Simulation summary

Compound & Symmetry & System & Theory & Energy relative to the unstrained cell [meV/atom] & Mean in-plane stress, positive in tension [GPa] \\
\hline
SrBi₂O₄ & C2/m, No. 12 & -3% biaxial strain parallel to (100), zero out-of-plane strain & r2SCAN+D3(BJ) & 12.48 & -3.659 \\